Computed values

Compound & Symmetry & Case & Method & Remark & Maximum zone-center phonon frequency (no LO-TO splitting) [cm^-1] \\
\hline
rock salt MgSe & - & -2% uniaxial strain along [111] & PET-OMat-S (machine-learned potential) & without LO-TO splitting & 183 \\
Hg$_{2}$MgZn$_{3}$S$_{6}$ & Cm, monoclinic & +2.25% shear strain between [001] and [010] & r²SCAN & without LO-TO splitting & 361 \\
alpha-Ta$_{2}$C & - & - & PBEsol & without LO-TO splitting & 666 \\
Ca4AuCu & I422 & - & r²SCAN & without LO-TO splitting & 195 \\
ZrSn$_{2}$S$_{3}$Se$_{3}$ & P3m1, trigonal & +1% biaxial strain in the (0001) plane & PET-OMat-S+D3(BJ) (machine-learned potential) & without LO-TO splitting & 315 \\
In2GaN2As & P3m1 & +4.5% shear strain between [1-100] and [11-20] & MACE-MPA-0 (machine-learned potential) & without LO-TO splitting & 536 \\
WO2Cl2 & Pmc21 & - & LDA & without LO-TO splitting & 1008 \\
ZrNb$_{2}$N & P4/nmm, tetragonal & - & r²SCAN & without LO-TO splitting & 528 \\
ordered In$_{0.5}$Al$_{0.5}$P$_{0.5}$Sb$_{0.5}$ & R3m, rhombohedral & on the lattice of InGaPSb & SevenNet-0 (machine-learned potential) & without LO-TO splitting & 401 \\
RbOsF$_{6}$ & R-3m, rhombohedral & - & r²SCAN & without LO-TO splitting & 679 \\
InBiTa$_{2}$O$_{8}$ & P-1, triclinic & +0.8% biaxial strain in the (001) plane & PBEsol & without LO-TO splitting & 858 \\
Au$_{2}$CdSnS$_{3}$Se & Cm, monoclinic & - & HSE06 & without LO-TO splitting & 367 \\
Hf$_{2}$PdSb$_{3}$ & P-4m2, tetragonal & - & MACE-MPA-0 (machine-learned potential) & without LO-TO splitting & 152 \\
HfIrAuIn & F-43m & - & PBEsol & without LO-TO splitting & 147 \\
ZnInAlS$_{4}$ & I-4, tetragonal & +1.5% biaxial strain in the (100) plane & r²SCAN & without LO-TO splitting & 439 \\
LuGa4AlP6 & P3m1 & - & HSE06 & without LO-TO splitting & 458 \\
RaAu$_{2}$Br$_{6}$ & Immm, orthorhombic & - & PBEsol & without LO-TO splitting & 233 \\
Li$_{2}$YInSeS$_{3}$ & Pm, monoclinic & - & PET-OMat-S+D3(BJ) (machine-learned potential) & without LO-TO splitting & 319 \\
YPdAs & P6$_{3}$mc, hexagonal & - & MACE-MPA-0 (machine-learned potential) & without LO-TO splitting & 200 \\
TiCoPtGa & I-4m2 & at 4 GPa & HSE06 & without LO-TO splitting & 298 \\
ordered Hf$_{2}$Ta$_{0.5}$Nb$_{0.5}$C$_{3}$ & C2/m, monoclinic & - & r²SCAN & without LO-TO splitting & 708 \\
Cd3Se2Te & P3m1 & +3% biaxial strain in the (0001) plane & SevenNet-0 (machine-learned potential) & without LO-TO splitting & 166 \\
NbCoNiAl & F-43m, cubic & +2% uniaxial strain along [111], other dimensions held & r²SCAN & without LO-TO splitting & 306 \\
SrZn3Ag2 & P6/mmm & - & PBEsol & without LO-TO splitting & 190 \\